Simulation summary

r2SCAN gives W segregated to the coincidence interface between Mo(110) and Ru(0001) (most stable site, solute coverage 1 per 1.05 nm², surface-cell ratio 15:16, rotation angle 24.7°, Ru strain 3% and 0.9%) (remark: an idealized interface, with no sites tried inside the Ru) a closest W-Mo separation at the solute atom of 2.73 angstrom, a q$_{Bader}$ of the W solute of -0.16 e and a site volume of the W solute from Voronoi tessellation of 15.6 Å^3.